Simulation summary

orthorhombic FeSN (space group Pmn2<sub>1</sub>) | DFT (r2SCAN) (remark: doubtful: the cell and its end members may not have kept one structure) | ΔH<sub>mix</sub> relative to FeN<sub>2</sub> (Pnnm) and FeS<sub>2</sub> (Pnnm) 126.1 meV/atom
monoclinic Fe<sub>2</sub>SN<sub>3</sub> (space group Pm) | DFT (PBEsol) (remark: doubtful: the cell and its end members may not have kept one structure) | ΔH<sub>mix</sub> relative to FeN<sub>2</sub> (Pnnm) and FeS<sub>2</sub> (Pnnm) 190.9 meV/atom